DFT results

Calculations on Ru on Si's site in a stack of amorphous SiO2 between Ru(0001) electrodes with 1.1 more O per nm² (2.1 Å from the outermost electrode plane at interface 1, site bonded to 4 O, 10.5×10¹³ cm⁻²) with HSE06 (remark: one site in one model; includes another atom's leaving its site; a lower electronic state wasn't used; includes a false magnetism of the electrode) yield a number of electrons donated to the metal gate by the defect, Bader partitioning of -0.89 and a Q_Bader(Ru) of 0.91 e.
With r2SCAN, we obtain for an extra N atom at an interstitial site in a stack of monoclinic HfO2(010) between W(110) electrodes (d = 1.3 Å from the electrode's outermost plane, interface 1, 9.4×10¹³ cm^-2) (remark: one site in one model) a number of electrons donated to the metal gate by the defect, Bader partitioning of -1.28, a distance from the N atom to its nearest bonded neighbour, W of 2.08 Å and a Q_Bader(N) of -1.58 e.
Calculations on F replacing O in the TiN(001)/m-HfO2(010)/TiN(001) MIM stack (at interface 1, 2.1 Å away from the last atomic plane of the electrode, bonded to 3×Hf and 1×Ti, 9.4×10¹³ cm⁻²) with HSE06 (remark: one site in one model; includes another atom's leaving its site) yield a number of electrons donated to the metal gate by the defect, Bader partitioning of 0.55 and a Q_Bader(F) of -0.81 e.
Calculations on Nb-substituted Si site in an a-SiO2 stack with Mo(110) electrodes on both sides and 1.8 more O per square nanometre (2.6 Å from the outermost electrode plane at interface 1, site bonded to 4 O, 8.9×10¹³ cm⁻²) with LAK (remark: one site in one model) yield a number of electrons donated to the metal gate by the defect, Bader partitioning of -0.25 and a Q_Bader(Nb) of 2.13 e.
With PBEsol, we obtain for Ti on Zr's site in a stack of monoclinic ZrO2(010) between TiN(001) electrodes with 5.5 more O per nm² (interface 1, m-ZrO2 side, 3.1 Å from the electrode's surface plane, site bonded to 7 O, 9.2×10¹³ /cm²) (remark: one site in one model) a number of electrons donated to the metal gate by the defect, Bader partitioning of -0.10 and a Q_Bader(Ti) of 2.21 e.
With r2SCAN, we obtain for substitutional N_O in a TiN(111)/o-Hf0.5Zr0.5O2/TiN(111) stack (host: orthorhombic Hf0.5Zr0.5O2, site coordination: 2 Hf + 1 Zr, distance from electrode surface plane: 8.8 Å at interface 2, density: 6.3×10¹³ cm⁻²) (remark: one site in one model) a number of electrons donated to the metal gate by the defect, Bader partitioning of 0.00, a Q_Bader(N) of -1.70 e and a distance from the N atom to its nearest bonded neighbour, Hf of 2.03 Å.
Calculations on N on O's site in a stack of amorphous Al2O3 between TaN(001) electrodes with 4.8 more O per nm² (at interface 1, 2.1 Å away from the last atomic plane of the electrode, bonded to 2×Al and 1×Ta, 8.0×10¹³ cm⁻²) with HSE06 (remark: one site in one model) yield a number of electrons donated to the metal gate by the defect, Bader partitioning of -0.21 and a Q_Bader(N) of -1.71 e.
With r2SCAN, we obtain for an O vacancy in a Ti3AlC(001)/amorphous HfO2/Ti3AlC(001) stack (in the a-HfO2 dielectric, 7.0 Å from the terminating plane of the electrode at interface 1, first shell of 4 Hf, density per area 7.2×10¹³ cm⁻²) (remark: one site in one model) a number of electrons donated to the metal gate by the defect, Bader partitioning of -0.02 and a shortest Hf–Hf interatomic distance across the vacancy of 3.27 Å.